Simulation summary

Crystal & Case & Theory & Remark & ¹¹⁵In NMR quadrupolar coupling parameter C_Q [MHz] \\
\hline
InGaZnO4 quenched into the amorphous state at 3 K ps⁻¹ & In atom (bonded to 5 O; 3.74 Å from the defect) at an O vacancy holding one H (charge +1; as H on metal; the missing O was bonded to 1 Ga and 3 Zn; nearest metals Ga at 1.8 Å, Zn at 1.9 Å, Zn at 2.9 Å, Zn at 3.1 Å and Ga at 3.3 Å) & HSE06 on r²SCAN geometries & such values missed their lab check, which had only other elements; a learned potential made the glass; includes a lasting rearrangement of the glass & 240 \\